| Formula | Space group | System | Method | Remark | Result |
|---|---|---|---|---|---|
| Co₃FeGe | Cmcm | pressurized to 4 GPa | r²SCAN+rVV10 | - | DOS within ~0.2 eV of E_F 0.530 states/eV per atom; degree of spin polarisation around E_F -37.56 %; highest spin magnetic moment among all atomic sites 3.014 μ_B |
| CoNiZr | Cmcm | in the TaCoNi lattice | PBEsol | - | DOS within ~0.2 eV of E_F 0.787 states/eV per atom; modulus of rigidity (Hill average) 70.38 GPa; Young's modulus (Voigt–Reuss–Hill average) 193.8 GPa; ν_H 0.377; polycrystalline longitudinal sound velocity 6.226 km/s; aggregate shear-wave velocity V_S 2.771 km/s |
| MgNbO₆Sr₂ | C2/m | -3% equibiaxial strain in (001) | PBEsol | - | DOS within ~0.2 eV of E_F 0.796 states/eV per atom; strain energy 17.48 meV per atom; mean in-plane stress σ_∥ (positive = tensile) -6.977 GPa |
| AgAuCe₂Si₂ | P3m1 | uniaxially strained by -1.5% along [1-100] | PBEsol | doubtful: the average over energy may be far from the value at the Fermi level itself, and can even change the other way | DOS within ~0.2 eV of E_F 2.938 states/eV per atom |
| C₃Lu₂Mo₂ | C2/m | -0.75% equibiaxial strain in (001) | WC | - | DOS within ~0.2 eV of E_F 0.308 states/eV per atom |
| MoNb₂S₂Se₄ | P3m1 | - | vdW-DF2 | - | DOS within ~0.2 eV of E_F 0.709 states/eV per atom |
| AgAu₄Sb | C2/m | - | LDA | - | DOS within ~0.2 eV of E_F 0.307 states/eV per atom |
| HgS | P3121 | - | LDA | - | DOS within ~0.2 eV of E_F 0.370 states/eV per atom; relative energy vs. the P3221 polymorph 39.61 meV per atom |
| As₂Cu₂Lu | P-3m1 | - | LDA+U | - | DOS within ~0.2 eV of E_F 0.392 states/eV per atom |
| Al₃Ru₂ | I4/mmm | - | SCAN+rVV10 | - | DOS within ~0.2 eV of E_F 0.236 states/eV per atom |
| TiWAlC | P-6m2 | +0.5% uniaxial strain along [1-100] | r²SCAN | - | DOS within ~0.2 eV of E_F 0.546 states/eV per atom; strain energy 0.287 meV per atom; stress along the uniaxial loading direction (positive for tension) 1.424 GPa |
| Cu₄PtRh₃ | P2/m | pressurized to 8 GPa | r²SCAN | - | DOS within ~0.2 eV of E_F 0.789 states/eV per atom |